{"formula": "intermetallic Fe2PtNi3", "sg": "P4/mmm", "xc": "DFT-PBEsol", "density of states within about 0.2 eV of the Fermi level [states/eV per atom]": 1.058, "spin polarisation near the Fermi level [%]": -53.48, "shear modulus (Hill average) [GPa]": 95.43, "Young's modulus (Hill average) [GPa]": 250.9, "elastic constant C11 [GPa]": 403.6, "elastic constant C12 [GPa]": 102.2}